Calculated properties

Calculations on Zr3Ti (Pm-3m) with PBEsol yield a mean density of states in a window of roughly ±0.4 eV centred on E$_F$ of 1.516 states/eV per atom, a highest Γ-point phonon frequency of the simulation cell of 199.7 cm^-1 and a ΔH$_{mix}$ from the Fm$\bar{3}$m end members Zr and Ti of 27.95 meV/atom.
With WC, we obtain for orthorhombic Nb$_4$Pd (Fmmm) a mean density of states in a window of roughly ±0.4 eV centred on E$_F$ of 0.995 states/eV per atom.
Calculations on monoclinic Pb$_6$S$_5$ (C2/m) (under biaxial strain of -1% in the (001) plane) with r2SCAN yield a mean density of states in a window of roughly ±0.4 eV centred on E$_F$ of 0.154 states/eV per atom, a strain energy E$_s$ of 0.850 meV/atom and a ⟨σ$_∥$⟩ (tension positive) of -0.482 GPa.
Calculations on monoclinic HfNbSe$_4$ (P2/m) with rVV10 yield a mean density of states in a window of roughly ±0.4 eV centred on E$_F$ of 0.488 states/eV per atom.
With LDA, we obtain for Heusler NbRu$_2$Ga (Fm$\bar{3}$m) a mean density of states in a window of roughly ±0.4 eV centred on E$_F$ of 0.138 states/eV per atom.
Calculations on monoclinic MgMoSe$_4$ (C2/c) (under biaxial strain of +1.5% in the (010) plane) with rVV10 yield a mean density of states in a window of roughly ±0.4 eV centred on E$_F$ of 0.375 states/eV per atom, a strain energy E$_s$ of 2.492 meV/atom and a ⟨σ$_∥$⟩ (tension positive) of 1.049 GPa.
Calculations on trigonal Ti$_5$TaAl$_2$C$_4$ (P$\bar{3}$m1) with r2SCAN yield a mean density of states in a window of roughly ±0.4 eV centred on E$_F$ of 0.327 states/eV per atom.
Calculations on Ag3PtCu2Al2 (Fmmm) with r2SCAN+SOC yield a mean density of states in a window of roughly ±0.4 eV centred on E$_F$ of 0.314 states/eV per atom.
With r2SCAN+rVV10, we obtain for orthorhombic Ta$_2$NbPtS$_8$ (Pmm2) a mean density of states in a window of roughly ±0.4 eV centred on E$_F$ of 0.518 states/eV per atom.
Calculations on Ti6Nb3NiPd2 (Cmmm) with optB86b-vdW yield a mean density of states in a window of roughly ±0.4 eV centred on E$_F$ of 1.067 states/eV per atom.
Calculations on orthorhombic V$_3$Cr$_2$W$_7$ (Immm) ((100)-plane biaxial strain: +3.6%, cell clamped out of plane) with HSE12s yield a mean density of states in a window of roughly ±0.4 eV centred on E$_F$ of 0.478 states/eV per atom, a strain energy E$_s$ of 70.48 meV/atom and a ⟨σ$_∥$⟩ (tension positive) of 20.11 GPa.
Calculations on orthorhombic Ag$_4$InSn (Amm2) with r2SCAN+SOC yield a mean density of states in a window of roughly ±0.4 eV centred on E$_F$ of 0.242 states/eV per atom.
With LDA, we obtain for orthorhombic Cu$_3$MoN$_4$ (Pmn2$_1$) a mean density of states in a window of roughly ±0.4 eV centred on E$_F$ of 0.711 states/eV per atom.
With r2SCAN, we obtain for tetragonal Ag$_2$InO$_4$ (I4$_1$/a) a mean density of states in a window of roughly ±0.4 eV centred on E$_F$ of 0.470 states/eV per atom.
Calculations on orthorhombic Cu$_2$CdSnS$_2$Te$_2$ (Fmm2) with BEEF-vdW yield a mean density of states in a window of roughly ±0.4 eV centred on E$_F$ of 0.190 states/eV per atom.
With r2SCAN, we obtain for Mg6Ga3Si2Ge (C2) a mean density of states in a window of roughly ±0.4 eV centred on E$_F$ of 0.180 states/eV per atom.
With HSE06, we obtain for Fe2PdAl3 (P-3m1) a mean density of states in a window of roughly ±0.4 eV centred on E$_F$ of 0.206 states/eV per atom, a G$_{Hill}$ of 129.0 GPa, a Hill Young's modulus E$_H$ of 315.2 GPa, a ν$_H$ of 0.221, a polycrystalline longitudinal elastic wave velocity v$_l$ of 7.285 km s⁻¹ and a transverse acoustic velocity v$_T$ in polycrystalline form of 4.359 km s⁻¹.
With r2SCAN, we obtain for Zr3VRu4 (Im-3m) a mean density of states in a window of roughly ±0.4 eV centred on E$_F$ of 0.513 states/eV per atom, a spin polarization ratio near the Fermi energy of 53.94 %, a highest Γ-point phonon frequency of the simulation cell of 248.2 cm^-1, a maximum atom-resolved spin moment of 1.628 μB and a mixing enthalpy with respect to Pm$\bar{3}$m VRu and Pm$\bar{3}$m ZrRu of 63.21 meV/atom.
Calculations on Ni6BiSb (Cmmm) with PBEsol yield a mean density of states in a window of roughly ±0.4 eV centred on E$_F$ of 0.915 states/eV per atom, a G$_{Hill}$ of 48.12 GPa, a Hill Young's modulus E$_H$ of 132.3 GPa, a highest Γ-point phonon frequency of the simulation cell of 251.8 cm^-1, a mixing enthalpy with respect to I4/mmm Ni$_3$Sb and I4/mmm Ni$_3$Bi of 5.016 meV/atom and a ν$_H$ of 0.375.
Calculations on monoclinic Lu$_3$S$_4$ (C2/m) with PBEsol yield a mean density of states in a window of roughly ±0.4 eV centred on E$_F$ of 0.223 states/eV per atom, a G$_{Hill}$ of 45.74 GPa, a Hill Young's modulus E$_H$ of 111.1 GPa, a highest Γ-point phonon frequency of the simulation cell of 342.0 cm^-1, a ν$_H$ of 0.214 and a polycrystalline longitudinal elastic wave velocity v$_l$ of 4.186 km s⁻¹.
Calculations on tetragonal Sc$_3$Co$_2$Ni (P4/mmm) with HSE06 yield a mean density of states in a window of roughly ±0.4 eV centred on E$_F$ of 0.300 states/eV per atom, a spin polarization ratio near the Fermi energy of 51.48 % and a maximum atom-resolved spin moment of 1.488 μB.
With HSE06, we obtain for tetragonal Co$_2$Pt$_8$ZnCd (I4/mmm) (P = 5 GPa) a mean density of states in a window of roughly ±0.4 eV centred on E$_F$ of 0.355 states/eV per atom, a spin polarization ratio near the Fermi energy of -4.29 % and a maximum atom-resolved spin moment of 2.436 μB.
With HISS, we obtain for rhombohedral Ti$_4$Ru (R$\bar{3}$m) a mean density of states in a window of roughly ±0.4 eV centred on E$_F$ of 0.456 states/eV per atom, a G$_{Hill}$ of 93.69 GPa, a Hill Young's modulus E$_H$ of 237.1 GPa, a c$_{11}$ of 288.0 GPa, a c$_{12}$ of 105.8 GPa and a c$_{13}$ of 90.19 GPa.
Calculations on B2 TiCo with r2SCAN yield a mean density of states in a window of roughly ±0.4 eV centred on E$_F$ of 0.639 states/eV per atom, a spin polarization ratio near the Fermi energy of 64.41 % and a maximum atom-resolved spin moment of 1.392 μB.
Calculations on monoclinic VMoSi$_3$Ge (Cm) with HSE12 yield a mean density of states in a window of roughly ±0.4 eV centred on E$_F$ of 0.256 states/eV per atom and a mixing enthalpy with respect to C2/m VMoSi$_4$ and C2/m VMoGe$_4$ of 18.03 meV/atom.
Calculations on orthorhombic titanium monocarbide (TiC) (Immm) (at the lattice parameters of TiB) with PBEsol yield a mean density of states in a window of roughly ±0.4 eV centred on E$_F$ of 0.169 states/eV per atom.
With LDA, we obtain for ZrNbAl4 (P6/mmm) a mean density of states in a window of roughly ±0.4 eV centred on E$_F$ of 0.714 states/eV per atom and a highest Γ-point phonon frequency of the simulation cell of 403.7 cm^-1.
Calculations on tetragonal HfZr$_5$Rh$_4$Cu$_2$ (I4mm) (under biaxial strain of +4.5% in the (110) plane) with HISS yield a mean density of states in a window of roughly ±0.4 eV centred on E$_F$ of 0.565 states/eV per atom, a strain energy E$_s$ of 20.08 meV/atom and a ⟨σ$_∥$⟩ (tension positive) of 5.534 GPa.
With r2SCAN+SOC, we obtain for hexagonal LaPd$_3$Au$_2$ (P6/mmm) a mean density of states in a window of roughly ±0.4 eV centred on E$_F$ of 0.403 states/eV per atom.
With rVV10, we obtain for trigonal Ta$_4$TeSe$_7$ (P3m1) a mean density of states in a window of roughly ±0.4 eV centred on E$_F$ of 0.535 states/eV per atom, a G$_{Hill}$ of 25.11 GPa, a Hill Young's modulus E$_H$ of 62.29 GPa, a highest Γ-point phonon frequency of the simulation cell of 244.3 cm^-1 and a ν$_H$ of 0.240.
Calculations on ZrVGe (I4/mmm) with HISS yield a mean density of states in a window of roughly ±0.4 eV centred on E$_F$ of 0.366 states/eV per atom.
Calculations on trigonal Ni$_2$Pt (P$\bar{3}$m1) with r2SCAN yield a mean density of states in a window of roughly ±0.4 eV centred on E$_F$ of 1.068 states/eV per atom, a spin polarization ratio near the Fermi energy of -70.35 % and a maximum atom-resolved spin moment of 0.905 μB.